Computed values

PdPt3Si2Ge2 (Pm), 1:1 superlattice | PBEsol | ρ_calc 11.99 g/cm³ | average nearest-neighbor distance 2.447 angstrom | cell parameter a 5.638 angstrom | lattice parameter b 3.627 angstrom | lattice constant c 6.045 angstrom | β (conventional cell) 90.16 degrees
GaAlIn4Sb6 (P3m1), 2:2 superlattice | PBE | ρ_calc 5.175 g/cm³ | average nearest-neighbor distance 2.784 angstrom | cell parameter a 4.605 angstrom | lattice constant c 44.95 angstrom | mean separation ⟨d⟩ between gallium and its 4 closest neighbors 2.755 angstrom | mean separation ⟨d⟩ between aluminum and its 4 closest neighbors 2.756 angstrom
ordered LiTa0.5Nb0.5O3 (R3), 1:1 superlattice | PBEsol | ρ_calc 6.097 g/cm³ | average nearest-neighbor distance 1.925 angstrom | cell parameter a 5.127 angstrom | lattice constant c 13.77 angstrom | mean separation ⟨d⟩ between tantalum and its 6 closest neighbors 1.988 angstrom | mean separation ⟨d⟩ between niobium and its 6 closest neighbors 1.992 angstrom
Fe4Sb2TeSe (P-6m2), 2 + 2 superlattice | PBEsol | ρ_calc 8.580 g/cm³ | average nearest-neighbor distance 2.493 angstrom | cell parameter a 3.909 angstrom | lattice constant c 19.70 angstrom | mean separation ⟨d⟩ between tellurium and its 6 closest neighbors 2.577 angstrom | mean separation ⟨d⟩ between selenium and its 6 closest neighbors 2.544 angstrom
ReMoS2TeSe (Pm), 2:2 superlattice | PBE+D3(BJ) | ρ_calc 8.033 g/cm³ | average nearest-neighbor distance 2.461 angstrom | cell parameter a 5.648 angstrom | lattice parameter b 3.225 angstrom | lattice constant c 25.17 angstrom | β (conventional cell) 94.18 degrees
ordered W0.5Mo0.5Se0.5S0.5Te (P3m1), 2:2 superlattice | rev-vdW-DF2 | ρ_calc 8.128 g/cm³ | average nearest-neighbor distance 2.573 angstrom | cell parameter a 3.382 angstrom | lattice constant c 26.65 angstrom | mean separation ⟨d⟩ between selenium and its 3 closest neighbors 2.548 angstrom | mean separation ⟨d⟩ between sulfur and its 3 closest neighbors 2.444 angstrom
GaScCu2O4 (P-6m2), 2:2 superlattice | PBEsol | ρ_calc 5.382 g/cm³ | average nearest-neighbor distance 1.885 angstrom | cell parameter a 3.092 angstrom | lattice constant c 22.78 angstrom | mean separation ⟨d⟩ between scandium and its 6 closest neighbors 2.079 angstrom | mean separation ⟨d⟩ between gallium and its 6 closest neighbors 2.032 angstrom
Ni2PtPdCo2 (P3m1), 2:2 superlattice | PBEsol | ρ_calc 12.22 g/cm³ | average nearest-neighbor distance 2.476 angstrom | cell parameter a 2.607 angstrom | lattice constant c 24.77 angstrom | mean separation ⟨d⟩ between platinum and its 12 closest neighbors 2.623 angstrom | mean separation ⟨d⟩ between palladium and its 12 closest neighbors 2.613 angstrom
TiHfCN (P-6m2), 2:2 superlattice | LDA | ρ_calc 9.925 g/cm³ | average nearest-neighbor distance 2.167 angstrom | cell parameter a 3.061 angstrom | lattice constant c 10.41 angstrom | mean separation ⟨d⟩ between nitrogen and its 6 closest neighbors 2.206 angstrom | mean separation ⟨d⟩ between carbon and its 6 closest neighbors 2.185 angstrom
CsKSn2P2 (P3m1), 2 + 2 superlattice | r2SCAN | ρ_calc 4.117 g/cm³ | average nearest-neighbor distance 2.883 angstrom | cell parameter a 4.050 angstrom | lattice constant c 26.76 angstrom | mean separation ⟨d⟩ between potassium and its 3 closest neighbors 3.223 angstrom | mean separation ⟨d⟩ between cesium and its 3 closest neighbors 3.473 angstrom
Al4NiRhCu2 (Pmm2) | r2SCAN | ρ_calc 6.469 g/cm³ | average nearest-neighbor distance 2.519 angstrom | cell parameter a 2.950 angstrom | lattice parameter b 4.145 angstrom | lattice constant c 8.325 angstrom | mean separation ⟨d⟩ between copper and its 8 closest neighbors 2.562 angstrom
ordered HfSe0.5Te1.5 (P3m1) | PBE+D3(BJ) | ρ_calc 8.241 g/cm³ | average nearest-neighbor distance 2.802 angstrom | cell parameter a 3.828 angstrom | lattice constant c 13.00 angstrom | mean separation ⟨d⟩ between hafnium and its 6 closest neighbors 2.820 angstrom
RuOs (P-6m2), 3 + 3 superlattice | PBEsol | ρ_calc 17.75 g/cm³ | average nearest-neighbor distance 2.645 angstrom | cell parameter a 2.713 angstrom | lattice constant c 12.83 angstrom | mean separation ⟨d⟩ between osmium and its 12 closest neighbors 2.687 angstrom | mean separation ⟨d⟩ between ruthenium and its 12 closest neighbors 2.676 angstrom
ordered Hf0.5Zr0.5Ta0.5Nb0.5Se4 (Pm), 2:2 superlattice | r2SCAN+D3(BJ) | ρ_calc 6.936 g/cm³ | average nearest-neighbor distance 2.615 angstrom | cell parameter a 6.283 angstrom | lattice parameter b 3.607 angstrom | lattice constant c 24.83 angstrom | β (conventional cell) 90.17 degrees
NiCoGe4 (R-3m) | PBEsol | ρ_calc 7.641 g/cm³ | average nearest-neighbor distance 2.416 angstrom | cell parameter a 3.974 angstrom | lattice constant c 19.46 angstrom | mean separation ⟨d⟩ between germanium and its 4 closest neighbors 2.433 angstrom
SnHfH4 (R-3m) | r2SCAN | ρ_calc 7.175 g/cm³ | average nearest-neighbor distance 2.067 angstrom | cell parameter a 3.313 angstrom | lattice constant c 22.00 angstrom | mean separation ⟨d⟩ between tin and its 8 closest neighbors 2.757 angstrom
SnGe2 (Imma) | PBE | ρ_calc 5.254 g/cm³ | average nearest-neighbor distance 2.566 angstrom | cell parameter a 4.256 angstrom | lattice parameter b 12.88 angstrom | lattice constant c 6.088 angstrom | mean separation ⟨d⟩ between germanium and its 4 closest neighbors 2.572 angstrom
Au3Pd3Ir4 (Pmmn), 2:2 superlattice | PBEsol | ρ_calc 18.54 g/cm³ | average nearest-neighbor distance 2.693 angstrom | cell parameter a 2.754 angstrom | lattice parameter b 13.79 angstrom | lattice constant c 7.919 angstrom | mean separation ⟨d⟩ between palladium and its 12 closest neighbors 2.743 angstrom
cubic Laves phase Fe2Hf | PBE | ρ_calc 11.34 g/cm³ | average nearest-neighbor distance 2.609 angstrom | cell parameter a 6.979 angstrom | mean separation ⟨d⟩ between iron and its 6 closest neighbors 2.467 angstrom; vs observed: a = 7.028 Å (C15, 298 K)
WSiGe (Cmme), 2:2 superlattice | LDA | ρ_calc 11.35 g/cm³ | average nearest-neighbor distance 2.595 angstrom | cell parameter a 4.579 angstrom | lattice parameter b 7.946 angstrom | lattice constant c 9.155 angstrom | mean separation ⟨d⟩ between silicon and its 10 closest neighbors 2.636 angstrom
Re3W (P-6m2) | PBEsol | ρ_calc 20.69 g/cm³ | average nearest-neighbor distance 2.725 angstrom | cell parameter a 2.759 angstrom | lattice constant c 9.043 angstrom | mean separation ⟨d⟩ between tungsten and its 12 closest neighbors 2.788 angstrom
PtPdTi2GeSi (P-4m2), 2:2 superlattice | PBE | ρ_calc 7.926 g/cm³ | average nearest-neighbor distance 2.558 angstrom | cell parameter a 4.193 angstrom | lattice constant c 11.87 angstrom | mean separation ⟨d⟩ between platinum and its 8 closest neighbors 2.573 angstrom | mean separation ⟨d⟩ between palladium and its 8 closest neighbors 2.564 angstrom
Li2F (P-3m1) | PBEsol | ρ_calc 1.543 g/cm³ | average nearest-neighbor distance 2.017 angstrom | cell parameter a 2.853 angstrom | lattice constant c 5.019 angstrom | mean separation ⟨d⟩ between lithium and its 3 closest neighbors 2.017 angstrom
ordered CdTe0.5Se0.5 (P4/nmm), 4:4 superlattice | PBE | ρ_calc 6.800 g/cm³ | average nearest-neighbor distance 2.872 angstrom | cell parameter a 4.194 angstrom | lattice constant c 23.95 angstrom | mean separation ⟨d⟩ between tellurium and its 6 closest neighbors 3.037 angstrom | mean separation ⟨d⟩ between selenium and its 6 closest neighbors 2.916 angstrom
InAlAs2 (Pmc21) | PBEsol | ρ_calc 4.785 g/cm³ | average nearest-neighbor distance 2.497 angstrom | cell parameter a 4.142 angstrom | lattice parameter b 7.171 angstrom | lattice constant c 6.815 angstrom | mean separation ⟨d⟩ between aluminum and its 4 closest neighbors 2.466 angstrom
ordered Ba0.5Ca0.5Al2PbSi (P3m1), 1:1 superlattice | PBE | ρ_calc 4.782 g/cm³ | average nearest-neighbor distance 2.731 angstrom | cell parameter a 4.397 angstrom | lattice constant c 15.68 angstrom | mean separation ⟨d⟩ between calcium and its 9 closest neighbors 3.287 angstrom | mean separation ⟨d⟩ between barium and its 9 closest neighbors 3.551 angstrom
Ti2MoWSe2S2 (P3m1), 1 + 1 superlattice | PBEsol | ρ_calc 8.202 g/cm³ | average nearest-neighbor distance 2.455 angstrom | cell parameter a 3.247 angstrom | lattice constant c 13.25 angstrom | mean separation ⟨d⟩ between molybdenum and its 6 closest neighbors 2.518 angstrom | mean separation ⟨d⟩ between tungsten and its 6 closest neighbors 2.522 angstrom
ordered Sn0.25Ge0.75Te0.25Se0.5S0.25 (Pm), 1:1 superlattice | rev-vdW-DF2 | ρ_calc 5.392 g/cm³ | average nearest-neighbor distance 2.594 angstrom | cell parameter a 4.434 angstrom | lattice parameter b 4.011 angstrom | lattice constant c 11.33 angstrom | β (conventional cell) 90.95 degrees
FeMnNi2 (P-6m2), 4:4 superlattice | PBEsol | ρ_calc 9.042 g/cm³ | average nearest-neighbor distance 2.444 angstrom | cell parameter a 2.451 angstrom | lattice constant c 32.21 angstrom | mean separation ⟨d⟩ between iron and its 12 closest neighbors 2.466 angstrom | mean separation ⟨d⟩ between manganese and its 12 closest neighbors 2.446 angstrom
CeHfO4 (P4/mmm), 1 + 1 superlattice | PBEsol | ρ_calc 8.899 g/cm³ | average nearest-neighbor distance 2.234 angstrom | cell parameter a 3.688 angstrom | lattice constant c 5.248 angstrom | mean separation ⟨d⟩ between cerium and its 8 closest neighbors 2.309 angstrom | mean separation ⟨d⟩ between hafnium and its 8 closest neighbors 2.219 angstrom
SnHfBaSrO6 (P4mm), 1:1 superlattice | LDA | ρ_calc 7.590 g/cm³ | average nearest-neighbor distance 2.190 angstrom | cell parameter a 4.084 angstrom | lattice constant c 8.109 angstrom | mean separation ⟨d⟩ between hafnium and its 6 closest neighbors 2.040 angstrom | mean separation ⟨d⟩ between tin and its 6 closest neighbors 2.035 angstrom
ordered Mo0.5W0.5N (P3m1), 2:2 superlattice | PBEsol | ρ_calc 12.91 g/cm³ | average nearest-neighbor distance 2.145 angstrom | cell parameter a 2.833 angstrom | lattice constant c 11.40 angstrom | mean separation ⟨d⟩ between molybdenum and its 6 closest neighbors 2.171 angstrom | mean separation ⟨d⟩ between tungsten and its 6 closest neighbors 2.168 angstrom